Calculated properties

| formula | space group | case | method | remark | result |
|---|---|---|---|---|---|
| PtNiCu2 | R-3m | - | PBE | doubtful | density of states within about 0.2 eV of the Fermi level 0.705 states/eV per atom |
| cubic La2 O6 Sc1 Ti1 | Fm-3m | on the lattice of La2ScAlO6 | r2SCAN | - | density of states within about 0.2 eV of the Fermi level 0.401 states/eV per atom |
| tetragonal Al2 Co1 Ru1 | P4/mmm | -2.4% biaxial strain in the (001) plane, other dimensions held | r2SCAN | - | density of states within about 0.2 eV of the Fermi level 0.418 states/eV per atom; mean Fermi velocity 5.038 10⁵ m/s; energy relative to the unstrained cell 22.98 meV/atom; mean in-plane stress, positive in tension -12.77 GPa |
| orthorhombic Nb1 Ti1 | Pmmn | - | PBE | - | density of states within about 0.2 eV of the Fermi level 1.136 states/eV per atom |
| fluorite-type lutetium dihydride | - | - | PBE | - | density of states within about 0.2 eV of the Fermi level 0.191 states/eV per atom; mean Fermi velocity 7.218 10⁵ m/s |
| TaWMo6 | Pm | +1% biaxial strain in the (001) plane | AM05 | - | density of states within about 0.2 eV of the Fermi level 0.539 states/eV per atom |
| tetragonal Bi₂CuO₄ (copper bismuth oxide) | I4/mmm | - | WC | doubtful | density of states within about 0.2 eV of the Fermi level 0.209 states/eV per atom |
| rhombohedral Cd2 Se1 Te1 | R-3m | - | LDA | - | density of states within about 0.2 eV of the Fermi level 0.334 states/eV per atom; mean Fermi velocity 5.089 10⁵ m/s |